Calculated properties

Cu(111) (clean) vs. a-SiO2 (4.1 OH nm⁻²), initial uptake of trimethylaluminium after the inhibitor butanethiol (100 Pa; a full layer wherever it stays), precursor pressure of 10 Pa
functional: transition-state theory on r2SCAN+rVV10 (no better than guessing on published processes)
remark: this method missed its lab check on sticking probabilities; first steps on ideal surfaces, not a film's selectivity; one patch of a glass that a learned potential made; the limits are for a further step that takes 1 s or no time; the slab has a lower form; this approach missed its lab check on selectivity; uptake on Cu(111) is rough
lower limit of log_10[R_uptake(Cu(111))/R_uptake(SiO2)] at 150 °C: -39.2
lower limit of log_10[R_uptake(Cu(111))/R_uptake(SiO2)] at 250 °C: -32.6
upper estimate of log10 of the uptake rate on Cu(111) relative to SiO2 at 150 °C: -33.3
upper estimate of log10 of the uptake rate on Cu(111) relative to SiO2 at 250 °C: -27.8